Calculations on the reaction O-H* + SiMe3(OEt) → O-SiMe3* + EtOH (first ligand exchange) on α-cristobalite SiO2(101) with 4.9 single Si-OH groups per nm² (1.63 nm² cell) with r²SCAN+rVV10 yield a zero-point correction to the activation barrier (from the adsorbed state) of 0.03 eV, a zero-point correction to the transition-state energy (relative to the separated reactants) of 0.06 eV, a zero-point correction to the adsorption energy before reaction of 0.03 eV and a zero-point correction to the reaction energy (from the separated reactants to the separated products) of 0.02 eV. Calculations on the dissociation step *CH3C → *CH3 + *C on the (10-11) facet of Ru with harmonic transition-state theory on rev-vdW-DF2 (remark: this method missed its lab check on barriers) yield a log10 of the forward rate constant in s⁻¹ (200 °C) of -0.3, a log10 of the forward rate constant in s⁻¹ (300 °C) of 2.0, a log10 of the forward rate constant in s⁻¹ (400 °C) of 3.7 and a log10 of the backward rate constant in s⁻¹ (300 °C, per site at unit coverages) of 0.5. Calculations on an In atom (with a share of the trapped electrons; neighbours O at 2.16, 2.16 and 2.18 Å; nearest metal Zn at 2.70 Å; 1.69 Å from the defect) at an O vacancy (charge 0; the missing O was bonded to 2 In and 2 Zn; nearest metals In at 1.7 Å, Zn at 2.2 Å, In at 2.4 Å, Zn at 2.6 Å and Zn at 3.3 Å) in amorphous indium zinc oxide with an atomic In:Zn ratio of 2:1 with HSE06 on r²SCAN geometries (remark: such values missed their lab check, which had only other elements; a learned potential made the glass; the sign means little, as η is near 1) yield a quadrupole coupling C_Q of ¹¹⁵In of 258 MHz and a field-gradient asymmetry η of 0.92. With r²SCAN+rVV10, we obtain for butanal adsorbed on hydroxylated monoclinic ZrO2(-111), with 4.5 bridging OH per nm² (1.33 nm² cell) (remark: includes a rearrangement of the surface) a shortest distance from the molecule's O to the surface's Zr of 2.36 Å and a net Bader charge of the adsorbed molecule of -0.01 e. With a mean-field microkinetic model on RPBE//rev-vdW-DF2 (worse than guessing on published processes), we obtain for thermal ALD of MoSi2 on Si-terminated hexagonal MoSi2(10-11) from MoF5, then SiH4, then H2 (doses: 10 Pa for 2 s then 100 Pa for 10 s then 100 Pa for 10 s, with 5 s purges) (remark: this model missed its lab check; some by-products' volatility is assumed; saturation is unsure, as dense layers rebuild the surface; self-limited growth; the amount may depend on the film's assumed reach) a net Mo growth per cycle (400 °C) of 7.1 atoms/nm² and a net Si growth per cycle (400 °C) of 13 atoms/nm². With r²SCAN+rVV10, we obtain for imidazole adsorbed on bare Mo(110) (coverage 0.89 per nm², intact) a deformation energy of the surface of 0.34 eV, a deformation energy of the adsorbate of 3.87 eV, an interaction energy of the deformed adsorbate and surface of -6.78 eV and a nonlocal dispersion term of the adsorption energy of -0.55 eV. With LDA on rescaled PBEsol geometries, we obtain for the type A step (close-packed edge, {100}-type riser) between (111) terraces of Ag (Fm-3m, cubic) (unreconstructed, one layer high, from the vicinal (557) surface with terraces 14.1 Å wide) (remark: the same calculation in r2SCAN+rVV10 missed its lab check; not converged with the slab's thickness or the k-mesh) a step formation energy per period of 273 meV and a step formation energy per length of 96.6 meV/Å. With PBEsol on r²SCAN+rVV10 geometries, we obtain for Mg in place of Ga at the 180° domain wall on (21-30) in wurtzite GaN (an IDB* with a kink every 2½ cells, whose step moves those kinks, charge -1, one defect per 87 Å² of wall) (remark: not checked against measurements) a barrier for the same area of wall without the defect of 1.095 eV. With r²SCAN on HSE06 geometries, we obtain for a cobalt interstitial defect in monoclinic HfO2 (P21/c, monoclinic) (charge +1, spin 1, about Ci symmetry, nucleus: O with 1 Co at 2.04 Å and 3 Hf at 2.11 to 2.15 Å, 2.04 Å from the atom with the most spin, mean of 2 alike) a quadrupole coupling eQVzz/h of ¹⁷O of 1.89 MHz and a net spin on the atom (in its Voronoi cell) of 0.030 electrons. Calculations on an O atom (bonded to 2 Si at 1.62 Å with an angle of 163°; 3.1 Å from the defect's centre; 0.7 Å into the amorphous SiO2 from the interface) at a Si dangling bond (backed by three Si, a centre of the Pb family) (charge +1; 1.1 Å into the Si from the interface) in a stack of nitrided SiO2 on Si(110) with HSE06 ΔSCF (remark: atoms' shifts narrowly missed their lab check; one small model of the interface) yield a core-level O 1s binding-energy shift (relative to the mean line inside the amorphous SiO2 without the defect) of -0.41 eV. With ωB97M-V//ωB97X-D3(BJ), we obtain for the gas-phase ligand exchange Ga(C2H5)3 + AlH3 → GaH(C2H5)2 + AlH2(C2H5) (remark: not checked against measurements) a reaction enthalpy at 298 K of -9.5 kJ/mol, a Gibbs energy of reaction at 100 °C and 1 bar of -23.1 kJ/mol, a Gibbs energy of reaction at 200 °C and 1 bar of -27.3 kJ/mol, a Gibbs energy of reaction at 300 °C and 1 bar of -31.6 kJ/mol and a Gibbs energy of reaction at 400 °C and 1 bar of -36.0 kJ/mol. Calculations on Hf_Nb in NbSi2(10-12) (Si-terminated, site depth 1.2 Å) with r²SCAN+rVV10 on rescaled rev-vdW-DF2 geometries (remark: the same calculation in rev-vdW-DF2 missed its lab check on pure metals) yield a substitution energy (Hf taken from solid Hf, Nb returned to solid Nb) of -0.01 eV and a segregation energy (from the like site 4.1 Å deep, negative if this site is favored) of -0.32 eV. Calculations on amorphous AlN with one added Ca atom (mean over cells' lowest sites) with r2SCAN meta-GGA (remark: not checked against measurements; a learned potential made the glass; a charge between them is left out, as it didn't stay on the guest) yield a transition level above valence band (+2/0) of 1.65 eV. With B2GP-PLYP-D3(BJ)//ωB97X-D3(BJ), we obtain for the gas-phase dissociative electron attachment e⁻ + TaBr5 → TaBr4 + Br⁻ (remark: not checked against measurements) a thermochemical threshold energy at 0 K of -0.20 eV. Calculations on the gas-phase dissociative electron attachment e⁻ + ZrCpBr → ZrCp + Br⁻ with PBE0-D3(BJ)//ωB97X-D3(BJ) (remark: not checked against measurements; a ground state's spin is unsure) yield a thermochemical threshold energy at 0 K of 1.60 eV. Calculations on thin melt-and-quench TiN overlayer on the (010) surface of MnP-type RhSi (layer of 44 atoms per nm², mean of 2 samples, 142 Å² surface cell) with r2SCAN meta-GGA (remark: a learned potential made the layer) yield a mean Rh-N bond length between added atoms and the substrate of 2.13 Å, a mean Rh-Ti bond length between added atoms and the substrate of 2.96 Å, a mean Si-N bond length between added atoms and the substrate of 1.83 Å and a mean Si-Ti bond length between added atoms and the substrate of 2.74 Å.